DFT results

formula  symmetry  case  method  result
MgSnN<sub>2</sub> (magnesium tin nitride)  Cm  -  GGA-PBEsol  ΔE<sub>f</sub> -0.4 eV atom⁻¹
Cs3Li3P2  R-3m  -  r²SCAN  hole effective mass (harmonic mean over directions) 2.120 m_0
Sr<sub>4</sub>N<sub>2</sub>HCl  R-3m  -  r²SCAN  volume 21 A^3/atom
Tl<sub>2</sub>PbI<sub>4</sub>  C2/m  -  GW (G0W0 from HSE06)  computed E<sub>g</sub> 3.2 eV
In<sub>4</sub>NAs<sub>2</sub>P  R3m  -  PET-OMAD-S (machine-learned potential)  lowest zone-center optical phonon frequency (negative if imaginary) 32.09 cm-1
In<sub>2</sub>S<sub>3</sub> (indium sulfide)  R-3c  +0.5% equibiaxial strain in (10-10)  PET-MAD-S 1.6+D3(BJ) (machine-learned potential)  lowest zone-center optical phonon frequency (negative if imaginary) 64.56 cm-1
Hf<sub>2</sub>CrN  Immm  at the lattice parameters of Hf<sub>2</sub>TiN  HSE  lowest zone-center optical phonon frequency (negative if imaginary) 120.3 cm-1
KSrRhF<sub>6</sub>  P312  +1% equibiaxial strain in (11-20)  GGA-PBEsol  lowest zone-center optical phonon frequency (negative if imaginary) -40.73 cm-1; orientationally averaged electronic relative permittivity ε<sub>r</sub>,∞ 2.409; long-wavelength refractive index n<sub>∞</sub> averaged over polarisation directions 1.552
half-Heusler NbRhSn  -  -  r²SCAN  ΔE<sub>f</sub> -0.6 eV atom⁻¹
Ca2As2O7  C2/m  on the lattice of Ca2Ta2O7  r²SCAN  lowest zone-center optical phonon frequency (negative if imaginary) -60.95 cm-1; orientationally averaged electronic relative permittivity ε<sub>r</sub>,∞ 2.833; long-wavelength refractive index n<sub>∞</sub> averaged over polarisation directions 1.683
WMoSi<sub>2</sub>C<sub>4</sub>  P3m1  -1% uniaxial strain parallel to [0001]  r²SCAN  DOS within ~0.2 eV of E<sub>F</sub> 0.367 states/eV per atom; elastic strain energy 1.507 meV per atom; uniaxial tensile stress (negative in compression) -4.283 GPa
Fe<sub>4</sub>Ag<sub>5</sub>  I4/mmm  -  MACE-MPA-0 (machine-learned potential)  bulk modulus 93 GPa
NaTbO2  I41/amd  +0.5% biaxial strain in the (001) plane  LDA (VWN)  maximum local spin moment 5.886 μB
LuSc<sub>3</sub>O<sub>6</sub>  R3  -  GGA-PBEsol  CBM effective mass 1.88 m_0
MnNi<sub>4</sub>  Immm  -  PBEsol+DMFT  maximum long-time d-shell magnetic moment in the paramagnetic phase 3.457 μB; largest equal-time local magnetic moment of any d shell 3.635 μB
ScPt<sub>5</sub>P  P4/mmm  -  HSE  lowest zone-center optical phonon frequency (negative if imaginary) 75.26 cm-1
Ba<sub>2</sub>LuZrO<sub>6</sub>  C2/m  -  GGA-PBEsol  computed E<sub>g</sub> 0.0 eV
ScIn<sub>2</sub>Ga<sub>2</sub>N<sub>5</sub>  Imm2  -  PET-MAD-S 1.6+D3(BJ) (machine-learned potential)  arithmetic mean of the Voigt and Reuss shear moduli 66.69 GPa; VRH-averaged elastic modulus E 175.4 GPa; ν<sub>H</sub> 0.315; longitudinal acoustic velocity (polycrystalline average) 6.433 km s⁻¹; polycrystalline transverse sound velocity 3.344 km s⁻¹; Debye temperature from elastic constants 468.1 K
ScPtLi<sub>2</sub>  P4/mmm  pressurized to 10 GPa  GGA-PBEsol  volume 15 A^3/atom
InAl3AsSb3  R3m  -  r²SCAN  lowest zone-center optical phonon frequency (negative if imaginary) 35.30 cm-1
K<sub>2</sub>SrZn<sub>2</sub>S<sub>4</sub>  C2/m  -  HSE  computed lowest direct bandgap 3.263 eV
VRhSn  F-43m  on the lattice of TaRhSn  B1WC  computed E<sub>g</sub> 1.3 eV
Nb2CoIr  P4/mmm  -  RPA@r2SCAN  excess enthalpy over a mechanical mixture of P4/mmm NbIr and P4/mmm NbCo 3.958 meV per atom
ScAsSSe3  P1  -  GGA-PBEsol  lowest zone-center optical phonon frequency (negative if imaginary) 35.10 cm-1